r2SCAN+rVV10 predicts that wurtzite-type GaN with scandium substituted on 50% of the cation sites ((0001) film, -2% biaxial strain, one Ga<sub>24</sub>Sc<sub>24</sub>N<sub>48</sub> SQS, single-domain) (remark: this method missed its lab check) has a piezoelectric constant d33,f of a clamped film (along its normal) of 8.81 pm/V.
PBEsol predicts that HfO<sub>2</sub> (polar orthorhombic Pca2₁) doped with Ba on 3.12% of the cation sublattice and charge-balanced by vacancies on 1.56% of O sites ((001) film, -3% biaxial strain, Hf<sub>31</sub>BaO<sub>63</sub> SQS cell, single domain, axis 1 = long axis, axis 3 ∥ P (fluorite reference)) (remark: not checked against measurements; functionals disagree widely) has a piezoelectric constant d33,f of a clamped film (along its normal) of -1.39 pm/V.
r2SCAN gives polar orthorhombic (Pca21) HfO<sub>2</sub> ((001) layer strained biaxially by -1%, no domain walls, long axis as 1 and polarization direction as 3, fluorite taken as the nonpolar reference) (remark: not checked against measurements) a piezoelectric constant d33,f of a clamped film (along its normal) of -2.25 pm/V.
r2SCAN predicts that Hf<sub>0.5</sub>Zr<sub>0.5</sub>O<sub>2</sub> (polar orthorhombic Pca2₁) doped with Ca on 6.25% of the cation sublattice and charge-balanced by vacancies on 3.12% of O sites ((111) film, +2% biaxial strain, Hf<sub>15</sub>Zr<sub>15</sub>Ca<sub>2</sub>O<sub>62</sub> SQS cell, single domain, axis 1 = long axis, axis 3 ∥ P (fluorite reference)) (remark: not checked against measurements) has a piezoelectric constant d33,f of a clamped film (along its normal) of 3.09 pm/V.
PBEsol predicts that wurtzite-type GaN with indium substituted on 33.3% of the cation sites ((0001) film, -2% biaxial strain, one Ga<sub>32</sub>In<sub>16</sub>N<sub>48</sub> SQS, single-domain) (remark: the same calculation in r2SCAN+rVV10 missed its lab check) has a piezoelectric constant d33,f of a clamped film (along its normal) of 1.91 pm/V.
r2SCAN+rVV10 predicts that wurtzite-type GaN with lanthanum substituted on 33.3% of the cation sites ((0001) film, -3% biaxial strain, one Ga<sub>32</sub>La<sub>16</sub>N<sub>48</sub> SQS, single-domain) (remark: this method missed its lab check; functionals disagree widely) has a piezoelectric constant d33,f of a clamped film (along its normal) of -2.72 pm/V.
r2SCAN+rVV10 gives HfO<sub>2</sub> (polar orthorhombic Pca2₁) doped with Mg on 3.12% of the cation sublattice and charge-balanced by vacancies on 1.56% of O sites ((001) film, +3% biaxial strain, Hf<sub>31</sub>MgO<sub>63</sub> SQS cell, single domain, axis 1 = long axis, axis 3 ∥ P (fluorite reference)) (remark: not checked against measurements) a piezoelectric constant d33,f of a clamped film (along its normal) of -7.38 pm/V.
LDA predicts that wurtzite AlN with Ca on 16.7% of the cation sites and Zr on 16.7% of the cation sites ((0001) film at -1% biaxial strain, one quasi-random Al32Ca8Zr8N48 cell, single domain) (remark: the same calculation in r2SCAN+rVV10 missed its lab check) has a piezoelectric constant d33,f of a clamped film (along its normal) of 8.06 pm/V.
LDA predicts that Hf<sub>0.5</sub>Zr<sub>0.5</sub>O<sub>2</sub> (polar orthorhombic, Pca2_1) co-doped with Al on 12.5% and Si on 6.25% of cation sites, with charge-compensating vacancies on 3.12% of the O sublattice (zero stress, single Hf<sub>13</sub>Zr<sub>13</sub>Al<sub>4</sub>Si<sub>2</sub>O<sub>62</sub> SQS, single domain, axis 1 ∥ long axis, axis 3 ∥ P (fluorite reference)) (remark: not checked against measurements; functionals disagree widely) has a piezoelectric constant d33,f of a clamped film (along c) of -2.74 pm/V.
r2SCAN predicts that ZrO<sub>2</sub> (polar orthorhombic Pca2₁) doped with Sr on 3.12% of the cation sublattice and charge-balanced by vacancies on 1.56% of O sites ((111) film, +3% biaxial strain, Zr<sub>31</sub>SrO<sub>63</sub> SQS cell, single domain, axis 1 = long axis, axis 3 ∥ P (fluorite reference)) (remark: not checked against measurements; the polar phase is strongly distorted) has a piezoelectric constant d33,f of a clamped film (along its normal) of 11.37 pm/V.
LDA predicts that Pca2₁ HfO<sub>2</sub> with 6.25% Si on the cation sites ((111) film, +1% biaxial strain, Hf<sub>30</sub>Si<sub>2</sub>O<sub>64</sub> SQS cell, single domain, axis 1 = long axis, axis 3 ∥ P (fluorite reference)) (remark: not checked against measurements) has a piezoelectric constant d33,f of a clamped film (along its normal) of -0.64 pm/V.
LDA gives O-deficient orthorhombic Pca2_1 Hf<sub>0.5</sub>Zr<sub>0.5</sub>O<sub>2</sub> with uncompensated vacancies on 1.56% of the O sites ((001) film, +2% biaxial strain, Hf<sub>16</sub>Zr<sub>16</sub>O<sub>63</sub> SQS cell, single domain, axis 1 = long axis, axis 3 ∥ P (fluorite reference)) (remark: not checked against measurements) a piezoelectric constant d33,f of a clamped film (along its normal) of -7.23 pm/V.